Calculated properties

## α-quartz SiO2, Mg–F defect pair (Mg_Si–F_O), spin-polarized, total moment 1 μB at charge state +2 and 0 μB at charge state +1
HISS results
remark: it has rearranged away from the named sites; such values missed their lab check
vertical emission energy if radiative (electron capture at charge +2): 6.07 eV
vertical photoionization energy (hole release from charge +2): 2.90 eV